First-principles data

Crystal & Space group & System & Theory & Remark & Result \\
\hline
an extra La atom in densified amorphous SiO2 & - & charge 0, mean over cells' lowest sites & PBEsol on r2SCAN geometries & not checked against measurements; the glass is a bond-switching model & E$_{sol}$ (ref. bulk La) 0.32 eV; incorporation energy relative to an isolated La atom -4.43 eV \\
one excess Ca atom in hydrogenated a-SiCN at 21 at.% H & - & defect charge +2, E$_F$ at mid-gap, mean over cells (lowest-energy site in each) & PBEsol on r2SCAN geometries & not checked against measurements; the glass is a bond-switching model; the guest binds to a flaw of the glass in some cells; the glass settled further in some cells; this method may prefer other sites & E$_{sol}$ (ref. bulk Ca) -1.59 eV; incorporation energy relative to an isolated Ca atom -3.70 eV \\
one Pt interstitial in carbon-doped oxide (SiCOH) with one in four bridges being CH$_2$ & - & defect charge -1, E$_F$ at mid-gap, mean over cells (lowest-energy site in each) & r2SCAN+rVV10 on r2SCAN geometries & not checked against measurements; the glass is a bond-switching model & E$_{sol}$ (ref. bulk Pt) 4.16 eV; incorporation energy relative to an isolated Pt atom -1.95 eV \\
RuTi & Pm$\bar{3}$m & bound F–vacancy pair, with the vacancy on the Ti site,, 1 Ru and 4 Ti around F, a single Ru shifted from its regular site to one normally occupied by Ti, counting the energy to form the vacancy, F$_2$ gas as the F source, removed Ti placed in a pure Ti reservoir & r2SCAN & not checked against measurements & solution energy E$_{sol}$ excluding zero-point energy 2.23 eV; ZPE-corrected solution energy 2.25 eV \\
La atom inserted into amorphous Ru$_{37}$Ta$_{37}$N$_{26}$ & - & initial guess: largest voids, structure relaxed, mean across sites & PBEsol on r2SCAN geometries & not checked against measurements; a learned potential made the glass & E$_{sol}$ (ref. bulk La) 0.08 eV \\
ZrC & Fm$\bar{3}$m & In$_{i}$ & RPBE on r2SCAN geometries & not checked against measurements; it pushes an atom of C off its site & dissolution energy of In, referenced to bulk In 8.27 eV \\
Mo2C & Pbcn & interstitial Ir & RPBE on r2SCAN geometries & not checked against measurements; a lower, disordered structure isn't counted & dissolution energy of Ir, referenced to bulk Ir 5.50 eV \\
HfB$_2$ & P6/mmm & Ti$_{Hf}$ & optB86b-vdW on r2SCAN geometries & not checked against measurements; may not be converged with the cell's size & Ti impurity formation energy, referenced to bulk Ti and bulk Hf 0.10 eV \\
VN & P$\bar{6}$m2 & Pt$_{V}$, rich limits from the elemental reference phases or the onset of spontaneous vacancy formation, neglecting secondary compound phases & r2SCAN & not checked against measurements & Pt impurity formation energy in the V-rich limit, referenced to bulk Pt 6.39 eV; Pt impurity formation energy in the N-rich limit, referenced to bulk Pt 3.68 eV \\
Ru$_2$Al$_3$ & I4/mmm & Os$_{Ru}$ & r2SCAN & not checked against measurements & Os impurity formation energy, referenced to bulk Os and bulk Ru 0.52 eV \\
Ti atom inserted into amorphous Al$_3$O$_3$N & - & defect charge +1, E$_F$ at mid-gap, mean over cells (lowest-energy site in each) & r2SCAN & not checked against measurements; a learned potential made the glass; charge or spin leaves the guest in some cells & E$_{sol}$ (ref. bulk Ti) 0.72 eV; incorporation energy relative to an isolated Ti atom -3.92 eV \\
TaN & P$\bar{6}$2m & B$_{i}$, most stable site, B taken from α-rhombohedral B & r2SCAN+rVV10 on rescaled r2SCAN geometries & not checked against measurements & solution energy E$_{sol}$ excluding zero-point energy 3.41 eV \\
CoSi & P213 & B trapped at a vacancy of Co, B next to 3 Co and 4 Si, including the vacancy's formation, B taken from α-rhombohedral B, removed Co referred to the pure element & r2SCAN & not checked against measurements & solution energy E$_{sol}$ excluding zero-point energy 3.78 eV \\
IrSi & Pnma & Pd$_{Ir}$ & r2SCAN & not checked against measurements & Pd impurity formation energy, referenced to bulk Pd and bulk Ir -0.02 eV \\
an extra Co atom in amorphous AlN & - & charge -1, Fermi level at mid-gap, mean over cells' lowest sites & r2SCAN+rVV10 on r2SCAN geometries & not checked against measurements; a learned potential made the glass & E$_{sol}$ (ref. bulk Co) 2.51 eV; incorporation energy relative to an isolated Co atom -2.39 eV \\
Zn atom inserted into amorphous Zr$_2$Al$_2$O$_7$ & - & defect charge +2, E$_F$ at mid-gap, mean over cells (lowest-energy site in each) & PBEsol on r2SCAN geometries & not checked against measurements; a learned potential made the glass & E$_{sol}$ (ref. bulk Zn) -0.05 eV; incorporation energy relative to an isolated Zn atom -1.63 eV \\